{"formula": "(0001) slab in vacuum with 6 cation layers cleaved from bulk wurtzite GaN (space group P6_3mc)", "case": "(2×2) surface cell, NH₂⁻ on the positive face and H⁺ on the negative face, 1 of each added per 35 Å²", "xc": "r2SCAN+rVV10", "remark": "not checked against measurements; without spin, though a triplet is lower in r2SCAN+rVV10; includes the effect of the field from its faces' net charge; it may have no barrier to the lower form; only metastable", "excess stress per face along the cell's 6.37 Å edge (positive if tensile) [N/m]": -1.78, "excess stress per face perpendicular to the cell's 6.37 Å edge (positive if tensile) [N/m]": -1.12, "magnitude of the shear excess stress per face along the cell's 6.37 Å edge [N/m]": 0.58}